First-principles data

According to r2SCAN meta-GGA, cubic N1 Ta1 (Fm$\bar{3}$m) has a Fermi-level density of states D(E$_{F}$) of the bulk crystal of 0.388 states/(eV atom).